{"compound": "one Ti atom on a free-standing graphene membrane with a N-substituted one-ring nanopore (6 C atoms missing, 6 rim atoms replaced by N)", "system": "adsorbed state, 66-atom supercell of the sheet", "method": "r2SCAN+rVV10", "vacuum level on the atom's side minus Fermi level [eV]": 3.98}
{"compound": "NH2(ads) on RhAl(110), mixed Al–Rh termination", "system": "simulation cell of 1.01 nm² in the surface plane", "method": "rev-vdW-DF2", "eΦ at an adsorbate coverage of 7.9 per nm² [eV]": 3.08, "layer-averaged Bader charge of the adsorbates at a surface density of 7.9 nm⁻² [e]": -0.66, "eΦ at an adsorbate coverage of 8.9 per nm² [eV]": 2.92, "layer-averaged Bader charge of the adsorbates at a surface density of 8.9 nm⁻² [e]": -0.66, "eΦ at an adsorbate coverage of 9.9 per nm² [eV]": 3.09, "layer-averaged Bader charge of the adsorbates at a surface density of 9.9 nm⁻² [e]": -0.66}
{"compound": "NbAs (niobium arsenide)", "space_group": "I41md", "system": "substrate-free layer, 2.36 nm thick, parallel to the (001) plane, 16 atomic layers thick, inequivalent surfaces, Nb termination on top", "method": "r²SCAN", "remark": "this method missed its lab check on elements' work functions; magnetic here, unlike the bulk, perhaps spuriously", "average work function of the top and bottom surfaces [eV]": 4.46}
{"compound": "MoP (molybdenum phosphide)", "space_group": "P-6m2", "system": "substrate-free layer, 1.75 nm thick, parallel to the (0001) plane, 11 atomic planes, Mo termination on each side, ordered F adsorption on the top surface at 5.5 atoms nm⁻²", "method": "PBEsol on rescaled r2SCAN geometries", "remark": "this method missed its lab check on elements' work functions", "average work function of the top and bottom surfaces [eV]": 4.44}
{"compound": "NbP (niobium phosphide)", "space_group": "I41md", "system": "unsupported Ø 0.66 nm nanowire with [110] axial orientation, made, wire stoichiometry Nb5P5, 10 atoms in the 1D unit cell", "method": "PBEsol on rescaled r2SCAN geometries", "remark": "this method missed its lab check on elements' work functions; partly reconstructed from the ideal cut", "work function Φ [eV]": 4.41}
{"compound": "AlCl on Mo(111)", "system": "simulation cell of 1.2 nm² in the surface plane", "method": "rev-vdW-DF2", "eΦ at an adsorbate coverage of 5.0 per nm² [eV]": 4.95, "layer-averaged Bader charge of the adsorbates at a surface density of 5.0 nm⁻² [e]": 0.25, "eΦ at an adsorbate coverage of 5.8 per nm² [eV]": 5.03, "layer-averaged Bader charge of the adsorbates at a surface density of 5.8 nm⁻² [e]": 0.30, "eΦ at an adsorbate coverage of 7.5 per nm² [eV]": 5.46, "layer-averaged Bader charge of the adsorbates at a surface density of 7.5 nm⁻² [e]": 0.36}
{"compound": "coherently strained Ta on Ir(111)", "system": "3 ML", "method": "r2SCAN+rVV10", "WF [eV]": 5.53, "closest film–substrate contact to Ir, first film layer [Å]": 2.76, "average Bader charge of the first-layer atoms [e]": 0.48, "absolute Hirshfeld spin moment per atom of the top layer [μB]": 0.00, "d-band center (ε_d) of the topmost layer relative to E_F [eV]": 1.03}
{"compound": "OH* adlayer on Si-terminated ZrSi2(021) (cell axes c < a < b)", "system": "simulation cell of 0.92 nm² in the surface plane", "method": "rev-vdW-DF2", "remark": "the surface itself rearranges", "eΦ at an adsorbate coverage of 8.7 per nm² [eV]": 3.55, "layer-averaged Bader charge of the adsorbates at a surface density of 8.7 nm⁻² [e]": -0.82}
{"compound": "CoSi2", "space_group": "Fm-3m", "system": "free-standing 0.75 nm thick (110) film, 4 atomic layers, with 5 H atoms/nm² adsorbed in an ordered layer on the top face", "method": "PBEsol on rescaled r2SCAN geometries", "remark": "this method missed its lab check on elements' work functions", "average work function of the top and bottom surfaces [eV]": 4.99}
{"compound": "Mo3Al", "space_group": "Pm-3n", "system": "free-standing 0.19 nm thick (100) film, 1 atomic layer, both faces Al/Mo-terminated", "method": "PBEsol on rescaled r2SCAN geometries", "remark": "this method missed its lab check on elements' work functions", "work function Φ [eV]": 4.24}
{"compound": "Pd2Si (palladium silicide)", "space_group": "P-62m", "system": "unsupported Ø 0.79 nm nanowire with [0001] axial orientation, made, wire stoichiometry Pd8Si4, 12 atoms in the 1D unit cell", "method": "PBEsol on rescaled r2SCAN geometries", "remark": "this method missed its lab check on elements' work functions", "work function Φ [eV]": 4.67}
{"compound": "CH3O(ads) layer on NiSi(010) (Ni/Si-term., b < a < c)", "system": "simulation cell of 1.16 nm² in the surface plane", "method": "rev-vdW-DF2", "eΦ at an adsorbate coverage of 0.9 per nm² [eV]": 4.70, "layer-averaged Bader charge of the adsorbates at a surface density of 0.9 nm⁻² [e]": -0.82, "eΦ at an adsorbate coverage of 1.7 per nm² [eV]": 4.48, "layer-averaged Bader charge of the adsorbates at a surface density of 1.7 nm⁻² [e]": -0.81, "eΦ at an adsorbate coverage of 3.5 per nm² [eV]": 4.24, "layer-averaged Bader charge of the adsorbates at a surface density of 3.5 nm⁻² [e]": -0.81}
{"compound": "tetragonal MoSi2(112) slab with Si termination and a CH3O adsorbate layer", "system": "simulation cell of 1.24 nm² in the surface plane", "method": "rev-vdW-DF2", "remark": "the surface itself rearranges; may be far too high, as forms that rebuild the surface were set aside", "eΦ at an adsorbate coverage of 10.5 per nm² [eV]": 2.91, "layer-averaged Bader charge of the adsorbates at a surface density of 10.5 nm⁻² [e]": -0.82, "eΦ at an adsorbate coverage of 11.3 per nm² [eV]": 2.90, "layer-averaged Bader charge of the adsorbates at a surface density of 11.3 nm⁻² [e]": -0.82, "eΦ at an adsorbate coverage of 12.9 per nm² [eV]": 2.50, "layer-averaged Bader charge of the adsorbates at a surface density of 12.9 nm⁻² [e]": -0.82}
{"compound": "bare TiN(100) surface", "system": "inhibitor layer of 1,2,4-triazole (bound by triazole → C2H2N3* + ½ H2), 1.78 nm² surface unit cell, packing density 0.6 molecules/nm²", "method": "r2SCAN+rVV10", "electron work function [eV]": 3.45}
{"compound": "Rh (rhodium)", "space_group": "Fm-3m", "system": "substrate-free layer, 1.1 nm thick, parallel to the (111) plane, 5-atomic-layer slab, ordered N adsorption on the top side at a coverage of 8 × 10¹⁴ atoms/cm²", "method": "r²SCAN", "remark": "this method missed its lab check on elements' work functions; magnetic here, unlike the bulk, perhaps spuriously; the adsorbed layer is unstable against desorbing as molecules", "average work function of the top and bottom surfaces [eV]": 5.60}
{"compound": "adlayer of dmap on Cu(111)", "system": "0.9 nm² cell, dmap: 1-dimethylamino-2-propoxide", "method": "rev-vdW-DF2", "eΦ at an adsorbate coverage of 1.1 per nm² [eV]": 3.65, "layer-averaged Bader charge of the adsorbates at a surface density of 1.1 nm⁻² [e]": -0.53, "eΦ at an adsorbate coverage of 2.2 per nm² [eV]": 3.39, "layer-averaged Bader charge of the adsorbates at a surface density of 2.2 nm⁻² [e]": -0.57, "eΦ at an adsorbate coverage of 3.3 per nm² [eV]": 3.19, "layer-averaged Bader charge of the adsorbates at a surface density of 3.3 nm⁻² [e]": -0.58}
{"compound": "pseudomorphic Ni film on the bare MgO(100) surface", "system": "2 ML", "method": "r2SCAN+rVV10", "WF [eV]": 4.56, "closest film–substrate contact to O, first film layer [Å]": 2.03, "average Bader charge of the first-layer atoms [e]": 0.03, "absolute Hirshfeld spin moment per atom of the top layer [μB]": 0.73, "d-band center (ε_d) of the topmost layer relative to E_F [eV]": -1.45}
{"compound": "coherently strained Os on Ag(110)", "system": "1 ML thick", "method": "r2SCAN+rVV10", "WF [eV]": 4.67, "closest film–substrate contact to Ag, first film layer [Å]": 2.75, "average Bader charge of the first-layer atoms [e]": -0.03, "absolute Hirshfeld spin moment per atom of the top layer [μB]": 2.41, "d-band center (ε_d) of the topmost layer relative to E_F [eV]": -1.10}
{"compound": "adlayer of Cp on Al-terminated γ-TiAl(110)", "system": "simulation cell of 1.83 nm² in the surface plane", "method": "rev-vdW-DF2", "eΦ at an adsorbate coverage of 2.2 per nm² [eV]": 4.26, "layer-averaged Bader charge of the adsorbates at a surface density of 2.2 nm⁻² [e]": -0.76, "eΦ at an adsorbate coverage of 2.7 per nm² [eV]": 4.31, "layer-averaged Bader charge of the adsorbates at a surface density of 2.7 nm⁻² [e]": -0.74, "eΦ at an adsorbate coverage of 3.3 per nm² [eV]": 4.29, "layer-averaged Bader charge of the adsorbates at a surface density of 3.3 nm⁻² [e]": -0.74}
{"compound": "an adlayer of atomic Cl on Si/Ti-terminated Ti5Si3(0001)", "system": "1.44 nm² cell", "method": "rev-vdW-DF2", "remark": "the surface itself rearranges; at best metastable in rev-vdW-DF2; the program warned about an electronic state; may be far too high, as forms that rebuild the surface were set aside", "eΦ at an adsorbate coverage of 12.5 per nm² [eV]": 5.96, "layer-averaged Bader charge of the adsorbates at a surface density of 12.5 nm⁻² [e]": -0.61}
{"compound": "one Ni atom on free-standing nanoporous graphene with a F-terminated one-ring pore (6 C atoms removed, 6 rim atoms each bonded to one F)", "system": "adsorbed state, 72-atom supercell of the sheet", "method": "r2SCAN+rVV10", "vacuum level on the atom's side minus Fermi level [eV]": 3.80}
{"compound": "one strontium atom on free-standing graphene with a single carbon vacancy whose 3 rim atoms are replaced by nitrogen", "system": "adsorbed state, 71-atom supercell of the sheet", "method": "r2SCAN+rVV10", "vacuum level on the atom's side minus Fermi level [eV]": 2.24}
{"compound": "Au (gold)", "space_group": "Fm-3m", "system": "substrate-free layer, 1.75 nm thick, parallel to the (110) plane, 12 ML thick", "method": "RPBE on rescaled r2SCAN geometries", "remark": "this method missed its lab check on elements' work functions", "work function Φ [eV]": 4.82}
{"compound": "CHC(ads) on RuAl(110), mixed Al–Ru termination", "system": "simulation cell of 1.01 nm² in the surface plane", "method": "rev-vdW-DF2", "eΦ at an adsorbate coverage of 6.9 per nm² [eV]": 4.33, "layer-averaged Bader charge of the adsorbates at a surface density of 6.9 nm⁻² [e]": -1.04, "eΦ at an adsorbate coverage of 7.9 per nm² [eV]": 4.60, "layer-averaged Bader charge of the adsorbates at a surface density of 7.9 nm⁻² [e]": -1.09}
{"compound": "coherently strained Os on Ta(110)", "system": "1 ML thick", "method": "r2SCAN+rVV10", "WF [eV]": 4.53, "closest film–substrate contact to Ta, first film layer [Å]": 2.56, "average Bader charge of the first-layer atoms [e]": -0.64, "absolute Hirshfeld spin moment per atom of the top layer [μB]": 0.00, "d-band center (ε_d) of the topmost layer relative to E_F [eV]": -1.46}
{"compound": "layer of N adatoms on the Si-terminated (111) surface of C54-phase TiSi2", "system": "simulation cell of 1.36 nm² in the surface plane", "method": "rev-vdW-DF2", "remark": "the surface itself rearranges; lies above a mixture of thinner and denser layers in rev-vdW-DF2", "eΦ at an adsorbate coverage of 15.4 per nm² [eV]": 5.12, "layer-averaged Bader charge of the adsorbates at a surface density of 15.4 nm⁻² [e]": -2.03}
{"compound": "IrAl", "space_group": "Pm-3m", "system": "unsupported Ø 0.59 nm nanowire with [100] axial orientation, made, wire stoichiometry Al3Ir3, 6 atoms in the 1D unit cell", "method": "r²SCAN", "remark": "this method missed its lab check on elements' work functions; magnetic here, unlike the bulk, perhaps spuriously", "work function Φ [eV]": 4.47}
{"compound": "CuAl2 (copper dialuminide)", "space_group": "I4/mcm", "system": "substrate-free layer, 1.1 nm thick, parallel to the (100) plane, 11-atomic-layer slab with two Al-terminated surfaces, each cleaved 1.09 Å above the underlying Al layer", "method": "PBEsol on rescaled r2SCAN geometries", "remark": "this method missed its lab check on elements' work functions", "work function Φ [eV]": 4.46}
{"compound": "Mo/N-terminated β-Mo2N(001) covered with atomic fluorine", "system": "simulation cell of 1.08 nm² in the surface plane", "method": "rev-vdW-DF2", "eΦ at an adsorbate coverage of 0.9 per nm² [eV]": 4.49, "layer-averaged Bader charge of the adsorbates at a surface density of 0.9 nm⁻² [e]": -0.67, "eΦ at an adsorbate coverage of 3.7 per nm² [eV]": 5.53, "layer-averaged Bader charge of the adsorbates at a surface density of 3.7 nm⁻² [e]": -0.64, "eΦ at an adsorbate coverage of 5.6 per nm² [eV]": 6.20, "layer-averaged Bader charge of the adsorbates at a surface density of 5.6 nm⁻² [e]": -0.62}
{"compound": "an adlayer of atomic O on Ir(111)", "system": "1.03 nm² cell", "method": "rev-vdW-DF2", "eΦ at an adsorbate coverage of 13.6 per nm² [eV]": 6.47, "layer-averaged Bader charge of the adsorbates at a surface density of 13.6 nm⁻² [e]": -0.71}
{"compound": "S-adsorbed Ni(111) (θ = 9.6 S/nm², initially adsorbate-free surface)", "system": "lateral cell area of 0.62 nm²", "method": "RPBE//r2SCAN+rVV10", "remark": "a rebuilt layer, which a real surface needn't reach; its electronic state is in doubt; r2SCAN+rVV10 missed its lab check on level shifts", "WF [eV]": 4.74, "work function shift with respect to the unmodified surface [eV]": -0.18}
{"compound": "Ru", "space_group": "P63/mmc", "system": "free-standing 0.7 nm thick (10-10) film, 6 atomic layers, both faces Ru-terminated and cut 0.78 Å above the next layer, with 8.7 N atoms/nm² adsorbed in an ordered layer on the top face", "method": "PBEsol on rescaled r2SCAN geometries", "remark": "this method missed its lab check on elements' work functions", "average work function of the top and bottom surfaces [eV]": 5.28}